First-principles data

bare Mo(110) slab, tricarbonyl(cycloheptatriene)molybdenum adsorbed on a full inhibitor layer of butylphosphonic acid (bound by BuPO3H2 → PC4H10O3* + ½ H2; 5.9 per nm²), supercell area 1.54 nm², p_gas = 10 Pa
functional: transition-state theory on rev-vdW-DF2//r2SCAN+rVV10
remark: not checked against measurements; with estimated vibrations
log10 of the equilibrium fractional coverage of the molecular (non-dissociated) precursor state at 250 °C, ignoring its reactions: -10.8

methylated amorphous SiO2 (a model of SiOCH), with 2.8 Si-CH3 and 1.4 OH per nm², diethyl sulfide adsorbed, 1.45 nm² cell, gas at 10 Pa
functional: transition-state theory on ωB97M-V//r2SCAN+rVV10
remark: not checked against measurements; one patch of a glass that a learned potential made; the slab may have a lower form
log10 of the equilibrium fractional coverage of the molecular (non-dissociated) precursor state at 250 °C, ignoring its reactions: -6.0

bare Ru(0001) slab, HfCl4 adsorbed on a full inhibitor layer of aniline (bound by aniline → C6H6N* + ½ H2; 1.9 per nm²), less one molecule per cell,, supercell area 1.57 nm², p_gas = 10 Pa
functional: transition-state theory on rev-vdW-DF2//r2SCAN+rVV10
remark: not checked against measurements; with estimated vibrations
log10 of the equilibrium fractional coverage of the molecular (non-dissociated) precursor state at 250 °C, ignoring its reactions: 0.0

bare Cu(111), tricarbonyl(trimethylenemethane)ruthenium adsorbed on a full inhibitor layer of benzotriazole (bound by benzotriazole → C6H4N3* + ½ H2; 4.7 per nm²), 1.48 nm² cell, gas at 10 Pa
functional: transition-state theory on r2SCAN+rVV10
remark: not checked against measurements; with estimated vibrations
log10 of the equilibrium fractional coverage of the molecular (non-dissociated) precursor state at 250 °C, ignoring its reactions: -10.1

pristine TiN(100), dicarbonyl(methylcyclopentadienyl)(nitrosyl)molybdenum adsorbed on a full inhibitor layer of bis(dimethylamino)dimethylsilane (bound by SiMe2(NMe2)2 → SiC4H12N* + C2H6N*; 1.1 per nm²), supercell area 1.78 nm², p_gas = 10 Pa
functional: transition-state theory on r2SCAN+rVV10
remark: not checked against measurements; it binds more strongly between the inhibitors; with estimated vibrations
log10 of the equilibrium fractional coverage of the molecular (non-dissociated) precursor state at 250 °C, ignoring its reactions: -2.0

bare W(110), (cyclopentadienyl)tris(dimethylamido)hafnium adsorbed on a full inhibitor layer of aniline (bound by aniline → C6H6N* + ½ H2; 2.0 per nm²), 1.48 nm² cell, gas at 10 Pa
functional: transition-state theory on r2SCAN+rVV10
remark: not checked against measurements; its electronic state is in doubt; with estimated vibrations
log10 of the equilibrium fractional coverage of the molecular (non-dissociated) precursor state at 250 °C, ignoring its reactions: -5.4

amorphous Si3N4 with 4.3 NH2 and 4.3 NH per nm², MoO2Cl2 adsorbed on a full inhibitor layer of methanesulfonic acid (bound by MeSO3H + NH2* → CH3SO3* + NH3; 3.4 per nm²), less one molecule per cell,, 1.16 nm² cell, gas at 10 Pa
functional: transition-state theory on HSE06-D3(BJ)//r2SCAN+rVV10
remark: not checked against measurements; one patch of a glass that a learned potential made; the slab has a lower form; with estimated vibrations
log10 of the equilibrium fractional coverage of the molecular (non-dissociated) precursor state at 400 °C, ignoring its reactions: -4.7

amorphous Al2O3 with 7.2 OH per nm², MoCl5 adsorbed on a full inhibitor layer of HCOOH (bound by HCOOH + OH* → CHO2* + H2O; 4.5 per nm²), 1.11 nm² cell, gas at 10 Pa
functional: transition-state theory on optB88-vdW//r2SCAN+rVV10
remark: not checked against measurements; one patch of a glass that a learned potential made; the slab has a lower form; with estimated vibrations
log10 of the equilibrium fractional coverage of the molecular (non-dissociated) precursor state at 400 °C, ignoring its reactions: -3.7